DFT results

PET-OMAD-S (machine-learned potential) gives Sr4PbS5 (space group I4/mmm) a mean atomic volume of 26.5 Å3/atom. PBEsol gives YHfN2 (space group R-3m) a Debye characteristic temperature from elastic data of 582.0 K.